- Zr2SnPtS8 [C2/m], two-dimensional crystal, 1-layer-thick film: PBE+D3(BJ) theoretical smallest direct gap 1.028 eV
- TiVO4 [P-421m], (1 0 0) surface, d_slab = 6.9 Å: PBE+U (remark: doubtful) near-Fermi-level density of states (DOS, window half-width ≈ 0.2 eV) 0.162 states/eV per atom, spin polarisation near the Fermi level 100 %
- GaAlO3 [R-3], (0001) surface, d_slab = 8.8 Å: PBEsol EA 3.0 eV
- cubic zirconium nitride, O on the N site, on 1 of 16 sublattice sites: r²SCAN lattice parameter along the a axis 4.590 angstrom, mean dopant-site bond length (CN = 6) 2.390 angstrom, atomic volume change ΔΩ/Ω_0 0.169 %
- AsPI6 [R3]: r²SCAN+D3(BJ) bulk modulus K 8 GPa
- TaWC [P3m1], neutral missing Ta atom, pure-element reservoirs, 27-atom supercell: PET-OMat-S (machine-learned potential) E_f 3.7 eV
- copper (Cu), slab model of the (001) surface, thickness ≈ 11 Å: PBE lattice parameter along the a axis 2.569 angstrom, average nearest-neighbor distance ⟨d_NN⟩ 2.543 angstrom, geometric thickness (center to center of the outermost atoms) 9.000 angstrom
- ordered Ga0.5Al0.5Sb [R3m], (11-20) surface, d_slab = 8.6 Å: PBE ionisation energy 4.6 eV